Computed values

W + Re system (two neutral atoms in free space), lowest electronic state found, classical scattering by the repulsive part of the potential, by centre-of-mass energy by scalar-relativistic ωB97M-V (remark: not checked against measurements) -> diffusion cross-section Q⁽¹⁾ at E = 100 eV 4.96 Å², diffusion cross-section Q⁽¹⁾ at E = 300 eV 3.46 Å², diffusion cross-section Q⁽¹⁾ at E = 1000 eV 2.13 Å², diffusion cross-section Q⁽¹⁾ at E = 3000 eV 1.27 Å²
Be + Au system (two neutral atoms in free space), lowest electronic state found, classical scattering by the repulsive part of the potential, by centre-of-mass energy by scalar-relativistic PBE0 (remark: not checked against measurements) -> diffusion cross-section Q⁽¹⁾ at E = 100 eV 2.51 Å², diffusion cross-section Q⁽¹⁾ at E = 300 eV 1.42 Å², diffusion cross-section Q⁽¹⁾ at E = 1000 eV 0.658 Å², diffusion cross-section Q⁽¹⁾ at E = 3000 eV 0.290 Å²
O + La system (two neutral atoms in free space), lowest electronic state found, classical scattering by the repulsive part of the potential, by centre-of-mass energy by scalar-relativistic MP2 (remark: not checked against measurements; less sure, as one determinant describes the pair poorly; the basis may hold a barely bound electron too tightly) -> diffusion cross-section Q⁽¹⁾ at E = 3000 eV 0.431 Å²
N + Na system (two neutral atoms in free space), lowest electronic state found, classical scattering by the repulsive part of the potential, by centre-of-mass energy by scalar-relativistic LDA (remark: not checked against measurements) -> diffusion cross-section Q⁽¹⁾ at E = 100 eV 1.57 Å², diffusion cross-section Q⁽¹⁾ at E = 300 eV 0.820 Å², diffusion cross-section Q⁽¹⁾ at E = 1000 eV 0.347 Å², diffusion cross-section Q⁽¹⁾ at E = 3000 eV 0.123 Å²
Si + Zr system (two neutral atoms in free space), lowest electronic state found, classical scattering by the repulsive part of the potential, by centre-of-mass energy by scalar-relativistic MP2 (remark: not checked against measurements) -> diffusion cross-section Q⁽¹⁾ at E = 100 eV 3.86 Å², diffusion cross-section Q⁽¹⁾ at E = 300 eV 2.27 Å², diffusion cross-section Q⁽¹⁾ at E = 1000 eV 1.08 Å², diffusion cross-section Q⁽¹⁾ at E = 3000 eV 0.512 Å²
Se + La system (two neutral atoms in free space), lowest electronic state found, classical scattering by the repulsive part of the potential, by centre-of-mass energy by scalar-relativistic MP2 (remark: not checked against measurements; less sure, as one determinant describes the pair poorly) -> diffusion cross-section Q⁽¹⁾ at E = 100 eV 5.40 Å², diffusion cross-section Q⁽¹⁾ at E = 300 eV 3.33 Å², diffusion cross-section Q⁽¹⁾ at E = 1000 eV 1.80 Å², diffusion cross-section Q⁽¹⁾ at E = 3000 eV 0.945 Å²
B + La system (two neutral atoms in free space), lowest electronic state found, classical scattering by the repulsive part of the potential, by centre-of-mass energy by scalar-relativistic PBE0 (remark: not checked against measurements) -> diffusion cross-section Q⁽¹⁾ at E = 100 eV 2.84 Å², diffusion cross-section Q⁽¹⁾ at E = 300 eV 1.58 Å², diffusion cross-section Q⁽¹⁾ at E = 1000 eV 0.726 Å², diffusion cross-section Q⁽¹⁾ at E = 3000 eV 0.309 Å²
P + W system (two neutral atoms in free space), lowest electronic state found, classical scattering by the repulsive part of the potential, by centre-of-mass energy by scalar-relativistic PBE0 (remark: not checked against measurements) -> diffusion cross-section Q⁽¹⁾ at E = 100 eV 3.99 Å², diffusion cross-section Q⁽¹⁾ at E = 300 eV 2.47 Å², diffusion cross-section Q⁽¹⁾ at E = 1000 eV 1.29 Å², diffusion cross-section Q⁽¹⁾ at E = 3000 eV 0.661 Å²
B + Bi system (two neutral atoms in free space), lowest electronic state found, classical scattering by the repulsive part of the potential, by centre-of-mass energy by scalar-relativistic PBE0 (remark: not checked against measurements) -> diffusion cross-section Q⁽¹⁾ at E = 100 eV 2.93 Å², diffusion cross-section Q⁽¹⁾ at E = 300 eV 1.68 Å², diffusion cross-section Q⁽¹⁾ at E = 1000 eV 0.813 Å², diffusion cross-section Q⁽¹⁾ at E = 3000 eV 0.366 Å²
an isolated pair of neutral S and Pb atoms, lowest electronic state found, classical scattering by the repulsive part of the potential, by centre-of-mass energy by scalar-relativistic Hartree-Fock (remark: not checked against measurements) -> diffusion cross-section Q⁽¹⁾ at E = 100 eV 4.56 Å², diffusion cross-section Q⁽¹⁾ at E = 300 eV 2.78 Å², diffusion cross-section Q⁽¹⁾ at E = 1000 eV 1.49 Å², diffusion cross-section Q⁽¹⁾ at E = 3000 eV 0.755 Å²
Nb + Sn system (two neutral atoms in free space), lowest electronic state found, classical scattering by the repulsive part of the potential, by centre-of-mass energy by scalar-relativistic ωB97M-V (remark: not checked against measurements) -> diffusion cross-section Q⁽¹⁾ at E = 100 eV 5.34 Å², diffusion cross-section Q⁽¹⁾ at E = 300 eV 3.34 Å², diffusion cross-section Q⁽¹⁾ at E = 1000 eV 1.86 Å², diffusion cross-section Q⁽¹⁾ at E = 3000 eV 1.01 Å²
H + As system (two neutral atoms in free space), lowest electronic state found, classical scattering by the repulsive part of the potential, by centre-of-mass energy by scalar-relativistic PBE0 (remark: not checked against measurements) -> diffusion cross-section Q⁽¹⁾ at E = 100 eV 0.885 Å², diffusion cross-section Q⁽¹⁾ at E = 300 eV 0.382 Å², diffusion cross-section Q⁽¹⁾ at E = 1000 eV 0.135 Å², diffusion cross-section Q⁽¹⁾ at E = 3000 eV 0.0427 Å²